Simulation summary

Hf2IrIn (P4/mmm) by r2SCAN -> ħω_p 3.45 eV, Fermi-surface rms average of vF 3.90 ×10⁵ m/s, ρλ 17.3 ×10⁻¹⁶ Ω m², minimum plasma energy ħω_p 2.87 eV, maximum plasma energy ħω_p 3.71 eV, resistivity scaling figure of merit ρλ for the best axis 14.6 ×10⁻¹⁶ Ω m²
MgZrAgSn (Pmmm) by r2SCAN -> ħω_p 4.36 eV, Fermi-surface rms average of vF 6.30 ×10⁵ m/s, ρλ 17.2 ×10⁻¹⁶ Ω m², minimum plasma energy ħω_p 3.27 eV, maximum plasma energy ħω_p 5.04 eV, resistivity scaling figure of merit ρλ for the best axis 12.9 ×10⁻¹⁶ Ω m²
Ca₂Ni₁₂P₇ (P6̄) by r2SCAN -> ħω_p 2.51 eV, Fermi-surface rms average of vF 2.03 ×10⁵ m/s, ρλ 17.6 ×10⁻¹⁶ Ω m², minimum plasma energy ħω_p 1.85 eV, maximum plasma energy ħω_p 3.47 eV, resistivity scaling figure of merit ρλ for the best axis 10.1 ×10⁻¹⁶ Ω m²
GdAgSi (P6̄2m) by r2SCAN -> ħω_p 1.02 eV, Fermi-surface rms average of vF 2.84 ×10⁵ m/s, ρλ 148 ×10⁻¹⁶ Ω m², minimum plasma energy ħω_p 0.79 eV, maximum plasma energy ħω_p 1.37 eV, resistivity scaling figure of merit ρλ for the best axis 98.9 ×10⁻¹⁶ Ω m²
Fe3Ni6Ge (P21/m) by r2SCAN -> ħω_p 3.80 eV, Fermi-surface rms average of vF 3.17 ×10⁵ m/s, ρλ 15.4 ×10⁻¹⁶ Ω m², minimum plasma energy ħω_p 3.57 eV, maximum plasma energy ħω_p 4.13 eV, resistivity scaling figure of merit ρλ for the best axis 10.9 ×10⁻¹⁶ Ω m²
Ba3Ag2In3 (Cmcm) by r2SCAN -> ħω_p 2.45 eV, Fermi-surface rms average of vF 3.04 ×10⁵ m/s, ρλ 28.2 ×10⁻¹⁶ Ω m², minimum plasma energy ħω_p 2.28 eV, maximum plasma energy ħω_p 2.73 eV, resistivity scaling figure of merit ρλ for the best axis 21.5 ×10⁻¹⁶ Ω m²
Ba2Mg16Ga (R3m) by r2SCAN -> ħω_p 2.83 eV, Fermi-surface rms average of vF 4.34 ×10⁵ m/s, ρλ 29.1 ×10⁻¹⁶ Ω m², minimum plasma energy ħω_p 2.74 eV, maximum plasma energy ħω_p 3.01 eV, resistivity scaling figure of merit ρλ for the best axis 26.1 ×10⁻¹⁶ Ω m²
Sr3PdCu (P21/m) by r2SCAN -> ħω_p 3.16 eV, Fermi-surface rms average of vF 4.62 ×10⁵ m/s, ρλ 24.2 ×10⁻¹⁶ Ω m², minimum plasma energy ħω_p 2.83 eV, maximum plasma energy ħω_p 3.45 eV, resistivity scaling figure of merit ρλ for the best axis 21.6 ×10⁻¹⁶ Ω m²
MgCoSb (R-3m) by r2SCAN -> ħω_p 2.80 eV, Fermi-surface rms average of vF 3.42 ×10⁵ m/s, ρλ 23.4 ×10⁻¹⁶ Ω m², minimum plasma energy ħω_p 2.76 eV, maximum plasma energy ħω_p 2.87 eV, resistivity scaling figure of merit ρλ for the best axis 22.5 ×10⁻¹⁶ Ω m²
ordered BiSb₀.₅As₀.₅ (R3m) by r²SCAN+rVV10 -> ħω_p 2.17 eV, Fermi-surface rms average of vF 6.12 ×10⁵ m/s, ρλ 69.2 ×10⁻¹⁶ Ω m², minimum plasma energy ħω_p 1.99 eV, maximum plasma energy ħω_p 2.25 eV, resistivity scaling figure of merit ρλ for the best axis 64.4 ×10⁻¹⁶ Ω m²
Ti₂PS₂ (R3̄m) by r²SCAN+rVV10 -> ħω_p 3.30 eV, Fermi-surface rms average of vF 3.94 ×10⁵ m/s, ρλ 18.8 ×10⁻¹⁶ Ω m², minimum plasma energy ħω_p 1.52 eV, maximum plasma energy ħω_p 3.89 eV, resistivity scaling figure of merit ρλ for the best axis 13.7 ×10⁻¹⁶ Ω m²
Sr₃SnN (Cmmm) by r²SCAN+rVV10 -> ħω_p 1.09 eV, Fermi-surface rms average of vF 4.14 ×10⁵ m/s, ρλ 173 ×10⁻¹⁶ Ω m², minimum plasma energy ħω_p 1.02 eV, maximum plasma energy ħω_p 1.14 eV, resistivity scaling figure of merit ρλ for the best axis 160 ×10⁻¹⁶ Ω m²
Nb₂WMn (P4/mmm) by r2SCAN -> ħω_p 5.43 eV, Fermi-surface rms average of vF 5.63 ×10⁵ m/s, ρλ 10.2 ×10⁻¹⁶ Ω m², minimum plasma energy ħω_p 5.08 eV, maximum plasma energy ħω_p 6.07 eV, resistivity scaling figure of merit ρλ for the best axis 8.38 ×10⁻¹⁶ Ω m²
Ca₂Pd₄InAs₃ (P4̄m2) by r2SCAN -> ħω_p 4.14 eV, Fermi-surface rms average of vF 5.14 ×10⁵ m/s, ρλ 15.2 ×10⁻¹⁶ Ω m², minimum plasma energy ħω_p 3.74 eV, maximum plasma energy ħω_p 4.32 eV, resistivity scaling figure of merit ρλ for the best axis 13.4 ×10⁻¹⁶ Ω m²
SrRhAl₄ (Pmma) by r2SCAN -> ħω_p 3.96 eV, Fermi-surface rms average of vF 6.47 ×10⁵ m/s, ρλ 21.5 ×10⁻¹⁶ Ω m², minimum plasma energy ħω_p 3.24 eV, maximum plasma energy ħω_p 4.54 eV, resistivity scaling figure of merit ρλ for the best axis 17.1 ×10⁻¹⁶ Ω m²
Y₃Pd₂Ga₃Ge (P6̄2m) by r2SCAN -> ħω_p 3.30 eV, Fermi-surface rms average of vF 5.32 ×10⁵ m/s, ρλ 25.3 ×10⁻¹⁶ Ω m², minimum plasma energy ħω_p 2.81 eV, maximum plasma energy ħω_p 4.10 eV, resistivity scaling figure of merit ρλ for the best axis 18.4 ×10⁻¹⁶ Ω m²
HfNbIn₂ (P4/mmm) by r2SCAN -> ħω_p 4.63 eV, Fermi-surface rms average of vF 6.17 ×10⁵ m/s, ρλ 15.1 ×10⁻¹⁶ Ω m², minimum plasma energy ħω_p 4.17 eV, maximum plasma energy ħω_p 4.84 eV, resistivity scaling figure of merit ρλ for the best axis 14.5 ×10⁻¹⁶ Ω m²
LaFe₂Si (R3̄m) by r2SCAN -> ħω_p 3.59 eV, Fermi-surface rms average of vF 4.69 ×10⁵ m/s, ρλ 20.4 ×10⁻¹⁶ Ω m², minimum plasma energy ħω_p 1.15 eV, maximum plasma energy ħω_p 4.32 eV, resistivity scaling figure of merit ρλ for the best axis 14.5 ×10⁻¹⁶ Ω m²
Mg₅Pd₂Au (Pbam) by r2SCAN -> ħω_p 5.76 eV, Fermi-surface rms average of vF 8.66 ×10⁵ m/s, ρλ 13.5 ×10⁻¹⁶ Ω m², minimum plasma energy ħω_p 5.40 eV, maximum plasma energy ħω_p 6.13 eV, resistivity scaling figure of merit ρλ for the best axis 12.4 ×10⁻¹⁶ Ω m²
Ta₁₁Ga₄ (P2/m) by r2SCAN -> ħω_p 1.83 eV, Fermi-surface rms average of vF 1.94 ×10⁵ m/s, ρλ 30.9 ×10⁻¹⁶ Ω m², minimum plasma energy ħω_p 1.65 eV, maximum plasma energy ħω_p 1.93 eV, resistivity scaling figure of merit ρλ for the best axis 27.9 ×10⁻¹⁶ Ω m²
La2MnPd3Sn4 (P-4m2) by r2SCAN -> ħω_p 3.65 eV, Fermi-surface rms average of vF 5.47 ×10⁵ m/s, ρλ 21.4 ×10⁻¹⁶ Ω m², minimum plasma energy ħω_p 1.16 eV, maximum plasma energy ħω_p 4.40 eV, resistivity scaling figure of merit ρλ for the best axis 15.0 ×10⁻¹⁶ Ω m²
NiCu₂Al₃ (Cmmm) by r2SCAN -> ħω_p 6.38 eV, Fermi-surface rms average of vF 11.3 ×10⁵ m/s, ρλ 13.9 ×10⁻¹⁶ Ω m², minimum plasma energy ħω_p 6.04 eV, maximum plasma energy ħω_p 6.75 eV, resistivity scaling figure of merit ρλ for the best axis 12.7 ×10⁻¹⁶ Ω m²
Ti₃Zn₂Ga (Cmmm) by r2SCAN -> ħω_p 3.98 eV, Fermi-surface rms average of vF 4.63 ×10⁵ m/s, ρλ 15.0 ×10⁻¹⁶ Ω m², minimum plasma energy ħω_p 2.90 eV, maximum plasma energy ħω_p 4.68 eV, resistivity scaling figure of merit ρλ for the best axis 11.1 ×10⁻¹⁶ Ω m²
Sr₃Ir₂Sn₂ (Pbcm) by r2SCAN -> ħω_p 1.75 eV, Fermi-surface rms average of vF 2.91 ×10⁵ m/s, ρλ 50.2 ×10⁻¹⁶ Ω m², minimum plasma energy ħω_p 1.08 eV, maximum plasma energy ħω_p 2.15 eV, resistivity scaling figure of merit ρλ for the best axis 36.2 ×10⁻¹⁶ Ω m²
La₆BiO₁₂ (R3̄) by r2SCAN -> ħω_p 0.66 eV, Fermi-surface rms average of vF 0.66 ×10⁵ m/s, ρλ 83.0 ×10⁻¹⁶ Ω m², minimum plasma energy ħω_p 0.36 eV, maximum plasma energy ħω_p 0.76 eV, resistivity scaling figure of merit ρλ for the best axis 62.7 ×10⁻¹⁶ Ω m²
LuScIn (P6₃/mmc) by r2SCAN -> ħω_p 3.03 eV, Fermi-surface rms average of vF 3.06 ×10⁵ m/s, ρλ 18.4 ×10⁻¹⁶ Ω m², minimum plasma energy ħω_p 2.76 eV, maximum plasma energy ħω_p 3.50 eV, resistivity scaling figure of merit ρλ for the best axis 13.9 ×10⁻¹⁶ Ω m²
Pd₃CuAl₄ (P4/mmm) by r2SCAN -> ħω_p 6.94 eV, Fermi-surface rms average of vF 9.97 ×10⁵ m/s, ρλ 10.3 ×10⁻¹⁶ Ω m², minimum plasma energy ħω_p 6.47 eV, maximum plasma energy ħω_p 7.16 eV, resistivity scaling figure of merit ρλ for the best axis 9.73 ×10⁻¹⁶ Ω m²
LaMg₂PtIn (I4mm) by r2SCAN -> ħω_p 4.95 eV, Fermi-surface rms average of vF 6.66 ×10⁵ m/s, ρλ 13.8 ×10⁻¹⁶ Ω m², minimum plasma energy ħω_p 3.59 eV, maximum plasma energy ħω_p 5.51 eV, resistivity scaling figure of merit ρλ for the best axis 11.2 ×10⁻¹⁶ Ω m²
YCuSb₂ (P4/nmm) by r2SCAN -> ħω_p 5.04 eV, Fermi-surface rms average of vF 8.61 ×10⁵ m/s, ρλ 19.8 ×10⁻¹⁶ Ω m², minimum plasma energy ħω_p 2.16 eV, maximum plasma energy ħω_p 5.98 eV, resistivity scaling figure of merit ρλ for the best axis 14.7 ×10⁻¹⁶ Ω m²
Rh3Ir2Cu (P4/mmm) by r2SCAN -> ħω_p 6.79 eV, Fermi-surface rms average of vF 4.89 ×10⁵ m/s, ρλ 5.60 ×10⁻¹⁶ Ω m², minimum plasma energy ħω_p 5.91 eV, maximum plasma energy ħω_p 7.20 eV, resistivity scaling figure of merit ρλ for the best axis 5.07 ×10⁻¹⁶ Ω m²
Pt₆SnBi (P4/mmm) by r2SCAN -> ħω_p 3.07 eV, Fermi-surface rms average of vF 3.85 ×10⁵ m/s, ρλ 21.7 ×10⁻¹⁶ Ω m², minimum plasma energy ħω_p 2.76 eV, maximum plasma energy ħω_p 3.21 eV, resistivity scaling figure of merit ρλ for the best axis 19.1 ×10⁻¹⁶ Ω m²
Ta₇Ru₆B₈ (P6/m) by r2SCAN -> ħω_p 2.38 eV, Fermi-surface rms average of vF 2.35 ×10⁵ m/s, ρλ 24.4 ×10⁻¹⁶ Ω m², minimum plasma energy ħω_p 1.66 eV, maximum plasma energy ħω_p 3.40 eV, resistivity scaling figure of merit ρλ for the best axis 13.6 ×10⁻¹⁶ Ω m²